Simulation summary

formula  symmetry  case  method  result  observed
Nb3AlC2  P63/mmc  interstitial Ni  LDA  binding energy of a single interstitial Ni atom 0.14 eV; volume change on inserting one Ni atom 6.0 Å^3; Ni-induced change in net cell magnetic moment (one atom added) 0.00 Bohr magnetons  -
SrCaBe4N4  P-3m1  -  r²SCAN  calculated energy band gap 1.4 eV  -
Ca4ZnO5  C2/m  -  r²SCAN  volume 13 Å³ per atom  -
NiTiTe2  Cmce  -  r²SCAN+rVV10  bulk elastic modulus 38 GPa  -
zinc blende beryllium sulfide  F-43m  substitutional Pb on the Be site (Pb_Be)  the study of a defect (r²SCAN, against HSE06's band edges)  mid-gap defect formation energy in the most favourable chemical-potential limit 3.77 eV  -
D022 TaPd3 (111) surface  -  -  r²SCAN  work function Φ 4.5 eV  -
alpha-lanthanum sulfide  -  -  HSE  calculated minimum direct band gap 1.74 eV; calculated band gap including spin-orbit coupling 1.69 eV; density 4.97 g/cm3; energy above the lowest-energy combination of other phases -60 meV atom⁻¹  density 4.9 g/cm³ (α, pycnometry); La2S3 (phase not stated): band gap 2.77 eV; La2S3 (γ, Th3P4-defect structure, I-43d): optical gap 2.8 eV
KInCr2O8  R-3  -  HSE  calculated minimum direct band gap 4.10 eV  -